According to DFT-r2SCAN, F replacing O (FO) (site 6 of 6) in B5H3O11Sr2 (C2) (site fraction 1/22) (remark: doubtful: the cell isn't fully relaxed) has a net spin magnetic moment per cell of 1 Bohr magnetons and a largest atomic spin magnetic moment of 0.044 Bohr magnetons.

At the DFT-r2SCAN level, a neutral Ni-on-Al antisite (NiAl) (6-fold site) in inverse spinel Al2NiO4 (Imma) (28-atom host supercell) shows a net spin magnetic moment per cell of 9 Bohr magnetons and a largest atomic spin magnetic moment of 1.538 Bohr magnetons.

At the DFT (LDA) level, C replacing O (CO) (next to 1 Al and 1 Si) in sillimanite (Al2O5Si) (site fraction 1/20) shows a net spin magnetic moment per cell of 2 Bohr magnetons and a largest atomic spin magnetic moment of 0.810 Bohr magnetons.

According to TM, a neutral vacancy on the Zn sublattice (VZn) in CdMgO4Zn2 (Pmm2) (32-atom host supercell) has a net spin magnetic moment per cell of 1.988 Bohr magnetons and a largest atomic spin magnetic moment of 0.237 Bohr magnetons.

At the DFT-r2SCAN level, Ni replacing W (NiW) in cubic O3W (site fraction 1/8) (remark: doubtful: the moment doesn't fit the electron count, so bands are partly filled on this k-mesh) shows a net spin magnetic moment per cell of 2.593 Bohr magnetons and a largest atomic spin magnetic moment of 0.356 Bohr magnetons.

At the DFT-r2SCAN level, Fe substituting for Co in CoSnF6 (R-3) (1 in 4) shows a net spin magnetic moment per cell of 13 Bohr magnetons and a largest atomic spin magnetic moment of 3.640 Bohr magnetons.

At the BEEF-vdW level, Bi substituting for W in ZnWO4 (P2/c) (1 in 8) shows a net spin magnetic moment per cell of 0.999 Bohr magnetons and a largest atomic spin magnetic moment of 0.109 Bohr magnetons.

At the WC level, a neutral Pt-on-Br antisite in Cs2PtCl2Br2 (Pmm2) (28-atom cell) shows a net spin magnetic moment per cell of 1 Bohr magnetons and a largest atomic spin magnetic moment of 0.652 Bohr magnetons.

At the WC level, Lu substituting for Sr in Sr2CaMoO6 (P21/c) (1 in 8) (remark: doubtful) shows a net spin magnetic moment per cell of 0.184 Bohr magnetons and a largest atomic spin magnetic moment of 0.055 Bohr magnetons.

At the Hartree-Fock level, Cd replacing Al (CdAl) (site 2 of 2) in Al2InN3 (R3) (site fraction 1/8) (remark: doubtful) shows a net spin magnetic moment per cell of 1 Bohr magnetons.

According to r2SCAN+D3(BJ), a neutral vacancy on the H sublattice (VH) (site 1 of 2) in H4O4P2Zn (Pmma) (44-atom host supercell) has a net spin magnetic moment per cell of 1 Bohr magnetons and a largest atomic spin magnetic moment of 0.108 Bohr magnetons.

According to MS-PBEl, Sn replacing B (SnB) in B2GeMnO6 (R-3) (site fraction 1/8) (remark: doubtful: the moment doesn't fit the electron count, so bands are partly filled on this k-mesh) has a net spin magnetic moment per cell of 20.11 Bohr magnetons and a largest atomic spin magnetic moment of 4.595 Bohr magnetons.

According to DFT-PBEsol, Fe replacing Bi (FeBi) in anti-ThCr2Si2-type BiLa2O2 (20% Fe doping) has a net spin magnetic moment per cell of 2.852 Bohr magnetons and a largest atomic spin magnetic moment of 3.255 Bohr magnetons.

According to vdW-DF-cx, P replacing S (PS) in AlClS (C2/m) (site fraction 1/12) has a net spin magnetic moment per cell of 1 Bohr magnetons and a largest atomic spin magnetic moment of 0.595 Bohr magnetons.

At the DFT-PBEsol level, a neutral Ta-on-Fe antisite (TaFe) in BFe6Ta2 (Fm-3m) (36-atom host supercell) (remark: doubtful) shows a net spin magnetic moment per cell of 0.000 Bohr magnetons.

At the DFT-r2SCAN level, Se substituting for Cl in LiH3N3C3O3Cl (R3m) (1 in 4) shows a net spin magnetic moment per cell of 1 Bohr magnetons and a largest atomic spin magnetic moment of 0.435 Bohr magnetons.